Relaxed structures from a DFT study of N on Si's site near the interface of SiO2 on the polar faces of 4H-SiC

They can include metastable forms and reference structures, such as a clean host or a free molecule. Learned potentials proposed many of the starting structures, and made any amorphous part.

A periodic cell (C91H8NO63Si119, charge +1), relaxed in r2SCAN:
282
Lattice="11.0972 0 0 -0.4268 11.089 0 -0.8096 0.6209 25.9901" pbc="T T T"
C 4.067 4.692 0.51
C 4.933 1.646 0.638
N 8.319 9.302 0.615
C 10.865 0.171 0.747
C 7.958 1.087 0.732
C 1.886 2.428 0.745
C 0.891 5.357 0.746
C 3.202 7.64 0.651
C 2.321 10.574 0.739
C 9.994 3.115 0.784
C 7.021 3.894 0.795
C 6.412 6.878 0.827
C 0.13 8.316 0.769
C 5.344 9.815 0.768
C 8.976 6.202 0.953
Si 3.631 2.919 1.231
Si 2.727 5.885 1.181
Si 7.061 10.369 1.24
Si 5.744 5.115 1.335
Si 1.887 8.835 1.333
Si 9.944 9.562 1.324
Si 4.043 11.042 1.347
Si 1.471 0.693 1.367
Si 6.583 2.179 1.359
Si 0.594 3.612 1.386
Si 4.94 8.092 1.362
Si 9.63 1.405 1.488
Si 8.694 4.294 1.463
Si -0.299 6.64 1.464
C 7.769 6.905 1.53
C 7.852 7.238 3.022
C 2.736 5.841 3.125
C 1.461 0.669 3.244
C 6.586 2.139 3.239
C 3.61 2.894 3.157
C 5.71 5.091 3.211
C 4.865 8.063 3.218
C 1.887 8.804 3.215
C 9.965 9.514 3.204
C 7.041 10.295 3.152
C 4.029 11.028 3.224
C 9.597 1.387 3.32
C 0.61 3.61 3.259
C 8.723 4.329 3.299
C -0.233 6.569 3.29
Si 2.332 4.121 3.825
Si 4.43 6.331 3.831
Si 9.56 7.787 3.827
Si 6.585 8.544 3.77
Si 6.164 0.41 3.852
Si 3.177 1.171 3.852
Si 0.205 1.893 3.919
Si 8.289 2.604 3.912
Si 5.292 3.363 3.857
Si 10.441 4.834 3.905
Si 7.413 5.542 3.866
Si 1.488 7.073 3.851
Si 3.591 9.306 3.858
Si 0.6 10.023 3.857
Si 8.718 10.747 3.883
C 6.165 0.401 5.74
C 5.304 3.368 5.746
C 2.335 4.118 5.731
C 7.433 5.594 5.737
C 4.441 6.333 5.723
C 1.481 7.069 5.738
C 9.556 7.798 5.719
C 6.598 8.543 5.681
C 3.598 9.296 5.746
C 3.177 1.164 5.75
C 0.193 1.892 5.788
C 8.288 2.619 5.778
C 10.436 4.842 5.77
C 0.606 10.021 5.751
C 8.717 10.751 5.759
Si 1.472 0.66 6.399
Si 9.574 1.386 6.391
Si 6.577 2.122 6.385
Si 3.602 2.883 6.393
Si 0.634 3.621 6.387
Si 8.722 4.351 6.378
Si 5.715 5.102 6.365
Si 2.749 5.838 6.385
Si -0.232 6.576 6.361
Si 7.856 7.322 6.357
Si 4.881 8.059 6.355
Si 1.896 8.794 6.384
Si 9.996 9.523 6.382
Si 7.013 10.263 6.378
Si 4.03 11.017 6.388
C 8.722 4.353 8.246
C 5.72 5.106 8.241
C -0.224 6.582 8.235
C 7.855 7.328 8.227
C 4.885 8.061 8.249
C 1.472 0.664 8.285
C 9.571 1.384 8.256
C 6.573 2.118 8.26
C 3.605 2.88 8.285
C 0.637 3.624 8.258
C 2.751 5.839 8.276
C 1.899 8.795 8.27
C 10.003 9.527 8.266
C 7.008 10.269 8.27
C 4.029 11.016 8.28
Si 6.985 3.851 8.843
Si 9.154 6.111 8.829
Si 7.867 0.909 8.917
Si 4.875 1.646 8.945
Si 1.902 2.396 8.93
Si 10.032 3.101 8.856
Si 4.025 4.604 8.922
Si 1.043 5.345 8.912
Si 6.158 6.828 8.889
Si 3.183 7.564 8.914
Si 0.191 8.298 8.901
Si 8.29 9.041 8.903
Si 5.304 9.779 8.92
Si 2.326 10.519 8.918
Si -0.67 11.258 8.909
C 10.044 3.092 10.714
C 6.979 3.845 10.69
C 9.155 6.118 10.675
C 7.872 0.918 10.825
C 1.901 2.407 10.833
C 4.031 4.607 10.825
C 1.044 5.342 10.82
C 6.161 6.828 10.784
C 3.189 7.567 10.819
C 0.188 8.294 10.79
C 8.29 9.043 10.796
C 5.305 9.781 10.823
C 2.322 10.522 10.804
C -0.673 11.27 10.798
C 4.874 1.648 10.87
Si 8.726 4.353 11.112
Si 1.467 0.672 11.418
Si 5.765 5.091 11.398
Si -0.264 6.561 11.406
Si 7.876 7.298 11.398
Si 1.891 8.798 11.427
Si 10.008 9.54 11.405
Si 7.014 10.277 11.45
Si 9.581 1.422 11.46
Si 6.6 2.16 11.459
Si 3.595 2.899 11.509
Si 0.598 3.62 11.466
Si 2.758 5.843 11.462
Si 4.897 8.059 11.471
Si 4.017 10.995 11.487
C 8.734 4.339 12.835
C 1.472 0.676 13.274
C 5.81 5.08 13.276
C -0.29 6.534 13.307
C 7.895 7.271 13.294
C 1.874 8.796 13.301
C 10.012 9.558 13.274
C 7.015 10.28 13.338
C 9.58 1.452 13.436
C 6.615 2.176 13.389
C 0.561 3.626 13.419
C 2.778 5.859 13.367
C 4.915 8.054 13.413
C 4.016 10.979 13.408
C 3.578 2.92 13.47
Si 7.631 5.438 13.811
Si 8.351 2.879 13.893
Si 10.19 4.793 13.865
Si 4.55 6.298 13.934
Si 1.416 7.072 13.909
Si 9.591 7.815 13.862
Si 0.614 10.045 13.9
Si 8.725 10.778 13.942
Si 6.164 0.43 13.98
Si 3.159 1.146 13.973
Si 0.222 1.873 14.004
Si 5.344 3.412 13.973
Si 6.658 8.527 13.98
Si 3.553 9.216 14.044
Si 2.243 4.196 14.057
C 8.714 4.407 15.161
H 1.258 7.145 15.357
O 9.534 7.95 15.493
O 0.669 10.214 15.546
O 6.048 0.452 15.597
O 2.956 1.027 15.605
O 5.51 3.625 15.605
O 4.791 6.163 15.564
O 6.988 8.57 15.613
O 8.733 10.525 15.574
O 0.428 1.661 15.665
O 1.994 4.485 15.675
O 3.329 8.945 15.662
Si 8.487 9.015 16.149
Si 1.53 0.547 16.237
H 8.694 4.449 16.247
Si 5.188 4.915 16.533
H 10.397 1.76 17.099
Si 2.404 5.138 17.112
O 2.454 6.755 17.108
Si 3.089 8.252 17.127
Si 6.216 0.769 17.16
O 7.438 1.814 17.325
O 3.883 4.567 17.424
O 6.282 5.288 17.659
O 8.768 8.973 17.716
O 4.877 1.467 17.775
O 4.552 8.195 17.801
O 1.225 11.511 17.84
O 6.087 10.426 17.876
O 10.008 1.542 17.958
O 2.099 9.112 18.081
O 1.505 4.596 18.346
Si 8.603 2.176 18.387
O 8.739 3.796 18.537
Si 5.592 9.083 18.647
O 8.972 6.5 18.721
Si 8.407 8.005 18.956
Si 1.49 10.335 18.953
O 6.794 8.085 19.06
Si 4.564 2.237 19.174
O 3.007 2.641 19.338
Si 5.895 5.055 19.258
O 5.51 3.498 19.429
Si 8.715 5.097 19.504
Si 1.883 3.739 19.682
H 4.839 5.948 19.726
O 0.085 10.024 19.68
O 8.155 1.475 19.78
O 4.873 9.571 19.999
O 7.236 5.257 20.146
O 0.534 3.022 20.228
O 2.522 10.684 20.178
O 4.981 1.184 20.324
O 9.065 8.601 20.297
O 9.8 4.889 20.683
Si 4.072 10.78 20.681
Si -0.997 9.713 20.837
O 2.398 4.722 20.904
Si 8.673 1.187 21.273
Si -0.514 3.619 21.323
O 9.257 11.01 21.315
O 9.521 2.491 21.747
O 0.928 6.702 21.846
O -0.239 9.077 22.13
O 7.361 0.949 22.216
Si 1.618 5.28 22.216
O 4.529 10.677 22.243
O 0.407 4.218 22.547
Si 0.139 7.694 22.846
Si 5.624 11.564 23.058
O 9.841 6.98 23.364
O 2.559 5.579 23.517
O 5.228 1.634 23.798
O 8.752 4.541 24.111
O 1.174 7.943 24.088
O 4.123 3.756 24.25
O 9.774 2.122 24.329
O 2.421 10.129 24.337
O 8.743 10.445 24.33
O 6.162 10.738 24.338
O 0.02 11.305 24.314
O 2.643 1.611 24.356
O 5.143 6.038 24.367
O 6.764 8.351 24.357
O 4.042 8.224 24.451
Si 3.71 5.242 24.609
Si 9.435 5.971 24.555
Si 4.09 2.245 24.735
Si 2.488 8.58 24.798
Si 10.087 0.62 24.87
Si 5.464 7.539 24.907
Si 7.344 9.804 24.865
Si 1.523 11.342 24.882
Si 8.77 3.187 25.039
O 7.436 2.19 25.326
O -0.221 5.772 25.319
O 8.275 6.685 25.514
H 0.995 3.053 25.639
H 6.255 4.499 25.692
H -0.667 8.862 25.665
H 4.472 10.433 25.668

A periodic cell (C91H8NO63Si119, charge -1), relaxed in r2SCAN:
282
Lattice="11.0972 0 0 -0.4268 11.089 0 -0.8096 0.6209 25.9901" pbc="T T T"
C 4.055 4.703 0.49
C 6.237 7 0.527
C 7.717 7.32 0.581
C 3.168 7.677 0.599
C 4.909 1.693 0.667
C 0.94 5.369 0.727
C 10.816 0.2 0.798
C 7.919 1.177 0.755
C 1.863 2.444 0.769
C 9.96 3.192 0.805
C 7.007 4.001 0.773
C 0.094 8.378 0.773
N 8.274 9.41 0.792
C 5.306 9.9 0.778
C 2.287 10.602 0.755
Si 3.608 2.958 1.237
Si 2.715 5.91 1.161
Si 10.544 6.657 1.208
Si 5.743 5.25 1.264
Si 4.898 8.156 1.268
Si 1.842 8.848 1.323
Si 7.022 10.471 1.272
Si 1.436 0.719 1.377
Si 6.569 2.28 1.366
Si 0.58 3.661 1.383
Si 9.921 9.592 1.412
Si 4.008 11.093 1.364
Si 9.601 1.479 1.51
Si 8.643 4.538 1.457
C 8.543 6.739 1.65
C 2.77 5.871 3.114
C 8.008 7.204 3.129
C 6.586 2.185 3.249
C 3.618 2.931 3.166
C 5.744 5.153 3.179
C -0.206 6.577 3.211
C 4.912 8.088 3.157
C 1.908 8.824 3.213
C 7.037 10.347 3.182
C 4.028 11.063 3.24
C 1.466 0.698 3.263
C 9.598 1.417 3.343
C 0.618 3.637 3.268
C 8.733 4.351 3.309
C 9.996 9.539 3.274
Si 6.671 8.537 3.699
Si 5.307 3.425 3.835
Si 2.338 4.158 3.81
Si 4.462 6.369 3.796
Si 1.481 7.076 3.795
Si 3.623 9.319 3.829
Si 6.167 0.448 3.856
Si 3.181 1.206 3.852
Si 0.21 1.927 3.918
Si 8.299 2.647 3.903
Si 10.455 4.886 3.877
Si 7.456 5.59 3.878
Si 9.636 7.787 3.867
Si 0.623 10.047 3.867
Si 8.73 10.774 3.895
C 5.317 3.4 5.743
C 2.348 4.143 5.731
C 4.465 6.358 5.711
C 1.5 7.085 5.722
C 6.63 8.554 5.66
C 3.625 9.312 5.735
C 6.175 0.428 5.751
C 3.19 1.189 5.76
C 0.206 1.913 5.799
C 8.3 2.639 5.786
C 10.448 4.866 5.771
C 7.445 5.601 5.766
C 9.604 7.817 5.765
C 0.634 10.044 5.768
C 8.736 10.771 5.778
Si 7.886 7.335 6.345
Si 4.913 8.076 6.329
Si 1.488 0.682 6.397
Si 9.586 1.407 6.388
Si 6.589 2.15 6.375
Si 3.617 2.911 6.38
Si 0.644 3.647 6.375
Si 8.737 4.371 6.374
Si 5.734 5.127 6.36
Si 2.769 5.864 6.362
Si -0.202 6.591 6.361
Si 1.92 8.804 6.365
Si 10.023 9.54 6.388
Si 7.028 10.275 6.36
Si 4.043 11.035 6.376
C 5.732 5.122 8.249
C -0.201 6.593 8.248
C 7.874 7.343 8.233
C 4.904 8.076 8.245
C 1.487 0.68 8.294
C 9.586 1.4 8.265
C 6.586 2.136 8.264
C 3.62 2.897 8.287
C 0.652 3.639 8.262
C 8.74 4.366 8.258
C 2.769 5.854 8.273
C 1.919 8.807 8.27
C 10.022 9.546 8.281
C 7.022 10.282 8.271
C 4.042 11.029 8.283
Si 7 3.868 8.84
Si 9.173 6.124 8.825
Si 7.88 0.922 8.908
Si 4.888 1.66 8.937
Si 1.916 2.411 8.924
Si 10.047 3.116 8.855
Si 4.04 4.62 8.916
Si 1.063 5.358 8.908
Si 6.175 6.842 8.881
Si 3.203 7.577 8.902
Si 0.21 8.31 8.897
Si 8.307 9.055 8.897
Si 5.319 9.791 8.911
Si 2.34 10.531 8.912
Si -0.655 11.274 8.909
C 10.058 3.101 10.721
C 6.991 3.854 10.696
C 9.17 6.126 10.68
C 7.884 0.926 10.829
C 1.914 2.415 10.837
C 4.044 4.616 10.83
C 1.06 5.349 10.825
C 6.173 6.837 10.787
C 3.202 7.575 10.82
C 0.203 8.303 10.795
C 8.303 9.053 10.801
C 5.317 9.79 10.826
C 2.334 10.53 10.808
C -0.66 11.28 10.807
C 4.886 1.655 10.873
Si 8.739 4.361 11.11
Si 1.479 0.681 11.419
Si 5.777 5.099 11.395
Si -0.249 6.568 11.401
Si 7.889 7.306 11.391
Si 1.906 8.805 11.424
Si 10.021 9.549 11.403
Si 7.027 10.285 11.446
Si 9.594 1.43 11.459
Si 6.612 2.168 11.455
Si 3.607 2.906 11.504
Si 0.61 3.626 11.463
Si 2.772 5.851 11.458
Si 4.908 8.066 11.466
Si 4.029 11.002 11.484
C 8.744 4.342 12.837
C 1.482 0.68 13.281
C 5.82 5.083 13.282
C -0.279 6.537 13.308
C 7.906 7.274 13.291
C 1.885 8.799 13.305
C 10.023 9.562 13.278
C 7.024 10.282 13.342
C 9.589 1.453 13.448
C 6.625 2.177 13.395
C 0.569 3.626 13.424
C 2.788 5.862 13.37
C 4.923 8.055 13.417
C 4.024 10.981 13.415
C 3.588 2.923 13.472
Si 7.641 5.441 13.811
Si 8.36 2.882 13.895
Si 10.2 4.796 13.865
Si 4.558 6.298 13.937
Si 1.426 7.075 13.907
Si 9.602 7.817 13.857
Si 0.625 10.047 13.901
Si 8.733 10.777 13.947
Si 6.172 0.43 13.983
Si 3.168 1.149 13.977
Si 0.23 1.873 14.017
Si 5.352 3.413 13.973
Si 6.666 8.527 13.972
Si 2.251 4.197 14.052
Si 3.562 9.214 14.05
C 8.723 4.41 15.164
H 1.268 7.148 15.355
O 9.542 7.943 15.49
O 6.052 0.441 15.603
O 2.963 1.032 15.612
O 5.51 3.615 15.609
O 4.789 6.154 15.571
O 6.989 8.557 15.607
O 0.684 10.21 15.551
O 8.736 10.512 15.582
O 0.429 1.65 15.684
O 1.993 4.478 15.67
O 3.336 8.927 15.673
Si 8.486 8.998 16.145
Si 1.542 0.542 16.248
H 8.702 4.447 16.25
Si 5.18 4.901 16.538
Si 2.391 5.115 17.115
O 2.433 6.734 17.12
Si 3.08 8.229 17.135
Si 6.203 0.712 17.176
H 10.352 1.678 17.192
O 7.418 1.754 17.376
O 3.872 4.552 17.423
O 6.266 5.258 17.675
O 8.752 8.926 17.712
O 4.861 1.382 17.809
O 4.538 8.147 17.818
O 1.247 11.492 17.85
O 6.083 10.358 17.861
O 9.963 1.443 18.045
O 2.099 9.095 18.089
O 1.489 4.542 18.33
Si 8.56 2.099 18.468
O 8.704 3.723 18.562
O 8.936 6.441 18.712
Si 5.581 9.037 18.661
Si 8.393 7.955 18.95
Si 1.501 10.316 18.976
O 6.781 8.033 19.063
Si 4.54 2.167 19.199
O 2.977 2.566 19.306
Si 5.864 5.004 19.269
O 5.475 3.446 19.418
Si 8.682 5.042 19.51
Si 1.859 3.668 19.664
H 4.808 5.894 19.739
O 0.074 10.021 19.664
O 8.084 1.415 19.86
O 4.875 9.547 20.004
O 0.497 2.968 20.198
O 7.205 5.202 20.154
O 2.531 10.631 20.213
O 9.068 8.563 20.268
O 4.952 1.148 20.377
O 9.78 4.838 20.666
Si -1.002 9.677 20.825
Si 4.086 10.731 20.752
O 2.407 4.626 20.876
Si -0.543 3.565 21.311
O 9.246 10.957 21.325
Si 8.633 1.115 21.357
O 9.498 2.44 21.75
O 1.045 6.677 21.756
O -0.219 9.01 22.069
Si 1.625 5.219 22.178
O 7.369 0.832 22.346
O 4.579 10.583 22.289
O 0.39 4.183 22.499
Si 0.186 7.621 22.762
O 9.98 6.772 23.224
Si 5.667 11.369 23.239
O 2.502 5.443 23.506
O 5.203 1.421 23.952
O 6.61 8.191 23.999
O 8.858 4.512 24.117
O 1.107 7.909 24.058
O 3.839 8.185 24.126
O 4.156 3.677 24.225
O 5.02 5.985 24.224
O 9.612 1.981 24.346
O 2.306 10.148 24.312
O 2.594 1.615 24.379
O -0.077 11.289 24.353
Si 9.722 5.863 24.536
O 8.697 10.189 24.515
O 6.198 10.512 24.494
Si 3.663 5.149 24.597
Si 5.257 7.539 24.611
Si 2.399 8.592 24.737
Si 4.069 2.189 24.78
Si 1.434 11.359 24.904
Si 9.528 11.573 24.936
Si 8.753 3.18 25.067
Si 7.298 9.374 25.076
O 7.348 2.285 25.346
O 0.065 5.558 25.281
H 0.975 3.072 25.664
H 6.264 4.579 25.673
O 8.971 6.709 25.672
H -0.705 9.031 25.67
H 4.454 10.549 25.678

A periodic cell (C91H8NO63Si119, net moment 1 μB), relaxed in r2SCAN:
282
Lattice="11.0972 0 0 -0.4268 11.089 0 -0.8096 0.6209 25.9901" pbc="T T T"
O 9.601 5.677 0.172
C 4.103 4.706 0.504
C 4.94 1.687 0.632
C 6.263 7.019 0.628
C 3.177 7.651 0.611
C 8.155 8.977 0.616
C 7.957 1.069 0.722
C 7.084 3.973 0.724
C 2.294 10.569 0.74
C 10.812 0.09 0.75
C 1.898 2.398 0.757
C 10.025 3.056 0.808
C 0.986 5.326 0.796
C 0.116 8.266 0.753
C 5.279 9.87 0.756
C 7.623 7.606 1.024
Si 3.645 2.944 1.229
Si 2.77 5.887 1.19
Si 7.009 10.352 1.237
Si 6.618 2.231 1.323
Si 8.773 4.413 1.326
Si 5.824 5.243 1.27
Si 4.885 8.136 1.303
Si 1.865 8.812 1.315
Si 4.018 11.081 1.343
Si 1.442 0.665 1.367
Si 0.625 3.587 1.408
Si 10.7 6.594 1.384
Si 9.902 9.45 1.35
Si 9.632 1.366 1.496
N 8.438 6.882 1.895
C 2.793 5.851 3.128
C 1.48 0.669 3.246
C 6.621 2.165 3.208
C 3.645 2.913 3.153
C 8.785 4.359 3.219
C 5.782 5.136 3.172
C 4.917 8.079 3.184
C 1.916 8.802 3.203
C 10.006 9.5 3.239
C 7.056 10.307 3.156
C 4.047 11.048 3.219
C 9.623 1.376 3.325
C 0.648 3.603 3.277
C -0.205 6.557 3.256
C 8.008 7.238 3.305
Si 6.192 0.429 3.831
Si 3.201 1.187 3.841
Si 5.339 3.404 3.819
Si 2.369 4.133 3.82
Si 4.491 6.351 3.808
Si 1.518 7.062 3.818
Si 6.658 8.541 3.769
Si 3.632 9.308 3.834
Si 0.229 1.892 3.918
Si 8.333 2.632 3.859
Si 10.477 4.842 3.891
Si 7.485 5.562 3.886
Si 9.651 7.797 3.942
Si 0.63 10.022 3.855
Si 8.745 10.738 3.882
C 6.195 0.413 5.728
C 3.205 1.174 5.745
C 8.323 2.631 5.749
C 5.336 3.382 5.725
C 2.367 4.126 5.73
C 4.486 6.34 5.715
C 1.515 7.069 5.726
C 6.635 8.545 5.694
C 3.634 9.3 5.734
C 0.222 1.894 5.791
C 10.465 4.849 5.77
C 7.469 5.572 5.768
C 9.634 7.808 5.806
C 0.644 10.029 5.757
C 8.749 10.748 5.766
Si 4.92 8.063 6.345
Si 1.504 0.666 6.393
Si 9.6 1.391 6.375
Si 6.61 2.136 6.358
Si 3.637 2.893 6.375
Si 0.663 3.627 6.378
Si 8.754 4.351 6.38
Si 5.753 5.105 6.363
Si 2.789 5.845 6.369
Si -0.182 6.574 6.382
Si 7.9 7.316 6.359
Si 1.931 8.795 6.37
Si 10.04 9.534 6.405
Si 7.041 10.265 6.37
Si 4.06 11.024 6.37
C 6.601 2.127 8.246
C 5.743 5.11 8.245
C 7.883 7.33 8.237
C 4.91 8.065 8.249
C 1.498 0.669 8.285
C 9.595 1.391 8.251
C 3.634 2.886 8.278
C 0.664 3.627 8.258
C 8.753 4.353 8.255
C 2.78 5.843 8.272
C -0.188 6.578 8.255
C 1.927 8.797 8.266
C 10.033 9.54 8.286
C 7.032 10.276 8.27
C 4.054 11.02 8.272
Si 7.01 3.856 8.837
Si 9.183 6.113 8.83
Si 7.891 0.915 8.905
Si 4.901 1.651 8.93
Si 1.93 2.4 8.92
Si 10.058 3.104 8.853
Si 4.051 4.608 8.916
Si 1.075 5.345 8.913
Si 6.183 6.832 8.885
Si 3.21 7.567 8.906
Si 0.218 8.302 8.9
Si 8.314 9.046 8.9
Si 5.327 9.784 8.911
Si 2.35 10.523 8.907
Si -0.646 11.269 8.908
C 10.064 3.096 10.714
C 6.996 3.849 10.689
C 9.174 6.121 10.68
C 7.889 0.923 10.821
C 1.921 2.41 10.829
C 4.049 4.61 10.826
C 1.065 5.343 10.823
C 6.177 6.832 10.786
C 3.206 7.57 10.817
C 0.207 8.298 10.792
C 8.306 9.048 10.798
C 5.321 9.786 10.821
C 2.339 10.525 10.799
C -0.655 11.277 10.8
C 4.893 1.651 10.864
Si 8.744 4.356 11.108
Si 1.484 0.676 11.411
Si 5.782 5.094 11.394
Si -0.245 6.563 11.402
Si 7.892 7.302 11.394
Si 1.909 8.801 11.419
Si 10.024 9.545 11.399
Si 7.029 10.282 11.443
Si 9.597 1.427 11.453
Si 6.617 2.165 11.452
Si 3.612 2.901 11.502
Si 0.616 3.622 11.459
Si 2.776 5.846 11.457
Si 4.912 8.063 11.464
Si 4.032 11 11.478
C 8.745 4.342 12.833
C 1.482 0.679 13.27
C 5.821 5.084 13.278
C -0.279 6.537 13.306
C 7.906 7.275 13.294
C 1.883 8.8 13.294
C 10.02 9.561 13.27
C 7.023 10.285 13.336
C 9.588 1.455 13.432
C 6.625 2.18 13.389
C 0.571 3.627 13.412
C 2.789 5.862 13.365
C 4.923 8.059 13.413
C 4.022 10.984 13.404
C 3.588 2.921 13.471
Si 7.642 5.441 13.808
Si 8.361 2.882 13.889
Si 10.202 4.795 13.86
Si 4.557 6.303 13.93
Si 1.427 7.077 13.901
Si 9.601 7.819 13.859
Si 0.621 10.047 13.889
Si 8.733 10.782 13.936
Si 6.168 0.434 13.972
Si 3.164 1.147 13.975
Si 0.228 1.876 13.994
Si 5.352 3.417 13.971
Si 2.25 4.198 14.048
Si 6.665 8.531 13.973
Si 3.558 9.22 14.038
C 8.726 4.409 15.159
H 1.265 7.155 15.347
O 9.539 7.956 15.492
O 0.662 10.211 15.538
O 6.031 0.457 15.589
O 2.945 1.023 15.609
O 5.507 3.631 15.606
O 4.78 6.168 15.564
O 6.987 8.575 15.609
O 8.737 10.529 15.571
O 0.418 1.663 15.658
O 1.982 4.485 15.665
O 3.314 8.952 15.657
Si 8.487 9.019 16.141
Si 1.512 0.545 16.229
H 8.707 4.452 16.245
Si 5.169 4.918 16.531
Si 6.17 0.792 17.149
H 10.361 1.767 17.083
Si 2.38 5.137 17.104
O 2.431 6.753 17.101
Si 3.047 8.257 17.115
O 7.399 1.829 17.314
O 3.86 4.567 17.418
O 4.831 1.515 17.738
O 6.251 5.297 17.666
O 8.747 8.975 17.712
O 4.501 8.21 17.805
O 1.166 11.501 17.836
O 9.969 1.552 17.942
O 6.023 10.452 17.88
O 2.033 9.102 18.061
O 1.465 4.603 18.329
Si 8.564 2.18 18.378
O 8.696 3.799 18.542
Si 5.543 9.101 18.643
O 8.923 6.498 18.714
Si 8.358 8.004 18.942
Si 1.423 10.318 18.944
O 6.747 8.095 19.03
Si 4.51 2.261 19.149
O 2.955 2.669 19.342
Si 5.85 5.069 19.261
O 5.46 3.514 19.434
Si 8.667 5.1 19.508
Si 1.818 3.759 19.682
H 4.794 5.965 19.723
O 0.036 9.991 19.705
O 8.11 1.466 19.759
O 4.829 9.575 20.002
O 2.464 10.683 20.148
O 0.47 3.027 20.212
O 7.19 5.268 20.151
O 4.931 1.182 20.266
O 8.992 8.594 20.292
O 9.748 4.889 20.689
Si 4.008 10.792 20.652
O 2.295 4.759 20.901
Si 10.028 9.695 20.851
Si 8.603 1.179 21.262
Si -0.577 3.606 21.322
O 9.194 11.006 21.299
O 9.448 2.486 21.734
O 0.76 6.669 21.912
O 7.278 0.947 22.18
Si 1.525 5.274 22.244
O -0.383 9.038 22.167
O 4.413 10.725 22.216
O 0.34 4.176 22.556
Si 0.031 7.69 22.93
Si 5.551 11.548 23.036
O 2.482 5.565 23.519
O 9.785 7.001 23.621
O 5.212 1.609 23.845
O 1.109 7.98 24.097
O 4.065 3.744 24.202
O 8.784 4.535 24.194
O 3.932 8.22 24.213
O 6.754 8.205 24.204
O 6.08 10.598 24.215
O 9.788 2.086 24.32
O 5.064 6.029 24.275
O 2.386 10.153 24.32
O 8.658 10.45 24.291
O -0.02 11.252 24.321
O 2.603 1.615 24.366
Si 3.657 5.228 24.598
Si 4.053 2.251 24.744
Si 9.61 5.839 24.732
Si 5.335 7.561 24.747
Si 2.449 8.6 24.758
Si 7.283 9.689 24.754
Si 1.482 11.344 24.891
Si 9.615 11.66 24.876
Si 8.805 3.136 25.077
O 7.461 2.147 25.313
O 0.013 5.621 25.336
H 6.276 4.56 25.62
H -0.692 8.878 25.647
H 0.995 3.044 25.654
H 4.444 10.496 25.654
